DFT results

rhombohedral BiI3 by HSE06+SOC -> number density of carriers of each sign without doping at 900 K 5e+15 cm^-3
Zn4TeSe3 in R3m by r²SCAN+SOC (remark: The undoped crystal's own electrons and holes change the coefficient by 10 μV/K or more up to 10¹⁸ per cm³ at 900 K, and the second set's often at heavier doping and lower temperature too. Those values hang on the gap, and on giving electrons and holes the same relaxation time. r2SCAN usually makes a gap too narrow. HSE06 gives these bands a gap of 1.24 eV) -> number density of carriers of each sign without doping at 600 K 5.8e+15 cm^-3, number density of carriers of each sign without doping at 900 K 1.3e+17 cm^-3
Ag2S in P212121, orthorhombic by r²SCAN+SOC (remark: The undoped crystal's own electrons and holes change the coefficient by 10 μV/K or more up to 10²⁰ per cm³ at 300 K, up to 10²⁰ at 600 K and up to 10²⁰ at 900 K, and the second set's often at heavier doping and lower temperature too. Those values, of which some even have their sign reversed, hang on the overlap, and on giving electrons and holes the same relaxation time. r2SCAN can close a real gap. HSE06 gives these bands a gap of 0.11 eV) -> number density of carriers of each sign without doping at room temperature 1.4e+19 cm^-3, number density of carriers of each sign without doping at 600 K 3.5e+19 cm^-3, number density of carriers of each sign without doping at 900 K 6.3e+19 cm^-3
Mo2InCuO8 in C2/c, monoclinic by HSE06+SOC -> number density of carriers of each sign without doping at 600 K 5.9e+15 cm^-3, number density of carriers of each sign without doping at 900 K 4.8e+17 cm^-3